Simulation summary

## the gas-phase reaction GaCl2(hmds) → GaCl2 + hmds, hmds: bis(trimethylsilyl)amido
ωB97M-V//PBE0-D3(BJ) results
remark: not checked against measurements
reaction enthalpy for bond cleavage at 298 K: 383.1 kJ mol⁻¹
ΔrG (298 K, 1 bar): 321 kJ mol⁻¹
ΔrG (500 K, 1 bar): 277 kJ mol⁻¹
ΔrG (700 K, 1 bar): 233 kJ mol⁻¹

## gas-phase reaction ZnCl(NEtMe) → ZnCl + NEtMe
ωB97M(2)//PBE0-D3(BJ) results
remark: not checked against measurements
reaction enthalpy for bond cleavage at 298 K: 292.5 kJ mol⁻¹

## gas-phase reaction B(hmds)3 → B(hmds)2 + hmds, hmds: bis(trimethylsilyl)amido
ωB97M(2)//PBE0-D3(BJ) results
remark: not checked against measurements
reaction enthalpy for bond cleavage at 298 K: 451.0 kJ mol⁻¹

## gas-phase reaction Ti(NMe2)4(NH2Me) → Ti(NMe2)4 + MeNH2
ωB97M(2)//PBE0-D3(BJ) results
remark: not checked against measurements
reaction enthalpy for bond cleavage at 298 K: 25.5 kJ mol⁻¹

## gas-phase reaction SiH2(NHtBu)2 → SiH2(NHtBu) + NHtBu
CCSD(T)//PBE0-D3(BJ) results
remark: not checked against measurements
reaction enthalpy for bond cleavage at 298 K: 419.7 kJ mol⁻¹

## gas-phase reaction La(OAc)3 → La(OAc)2 + OAc
PBE0-D3(BJ) results
remark: not checked against measurements; the functionals disagree widely
reaction enthalpy for bond cleavage at 298 K: 555.8 kJ mol⁻¹
reaction entropy change at 298 K, 1 bar: 171 J/(mol K)

## gas-phase reaction Ti(NMe2)(OMe)3 → Ti(OMe)3 + NMe2
PBE0-D3(BJ) results
remark: not checked against measurements
reaction enthalpy for bond cleavage at 298 K: 280.1 kJ mol⁻¹
reaction entropy change at 298 K, 1 bar: 216 J/(mol K)

## gas-phase reaction WO2 → WO + O
r2SCAN-D4//PBE0-D3(BJ) results
remark: not checked against measurements; spin-orbit coupling is treated only roughly; a ground state's spin is unsure
reaction enthalpy for bond cleavage at 298 K: 706.6 kJ mol⁻¹

## gas-phase reaction Ti(NHtBu)(NMe2)3 → Ti(NMe2)3 + NHtBu
ωB97M-V//PBE0-D3(BJ) results
remark: not checked against measurements; unsure, as CCSD(T) disagrees
reaction enthalpy for bond cleavage at 298 K: 346.2 kJ mol⁻¹
ΔrG (298 K, 1 bar): 288 kJ mol⁻¹
ΔrG (500 K, 1 bar): 246 kJ mol⁻¹
ΔrG (700 K, 1 bar): 205 kJ mol⁻¹

## gas-phase reaction Hf(OH)4 → Hf(OH)3 + OH
ωB97M(2)//PBE0-D3(BJ) results
remark: not checked against measurements
reaction enthalpy for bond cleavage at 298 K: 537.1 kJ mol⁻¹

## gas-phase reaction InF2(OH) → InF(OH) + F
r2SCAN-D4//PBE0-D3(BJ) results
remark: not checked against measurements
reaction enthalpy for bond cleavage at 298 K: 426.3 kJ mol⁻¹

## the gas-phase reaction TaBr4 → TaBr3 + Br
ωB97M(2)//PBE0-D3(BJ) results
remark: a ground state's spin is unsure
reaction enthalpy for bond cleavage at 298 K: 372.5 kJ mol⁻¹

## gas-phase reaction RuCp(dmpd) → RuCp + dmpd, dmpd: 2,4-dimethylpentadienyl
CCSD(T)//PBE0-D3(BJ) results
remark: not checked against measurements
reaction enthalpy for bond cleavage at 298 K: 538.6 kJ mol⁻¹

## gas-phase reaction InMe(NMe2)2 → InMe(NMe2) + NMe2
r2SCAN-D4//PBE0-D3(BJ) results
remark: not checked against measurements
reaction enthalpy for bond cleavage at 298 K: 210.6 kJ mol⁻¹

## gas-phase reaction SnMe3(OCH2CF3) → SnMe3 + OCH2CF3
ωB97M-V//PBE0-D3(BJ) in PySCF results
remark: not checked against measurements
reaction enthalpy for bond cleavage at 298 K: 363.4 kJ mol⁻¹

## gas-phase reaction SbPh3 → SbPh2 + Ph
PBE0-D3(BJ) results
remark: not checked against measurements
reaction enthalpy for bond cleavage at 298 K: 280.9 kJ mol⁻¹
reaction entropy change at 298 K, 1 bar: 198 J/(mol K)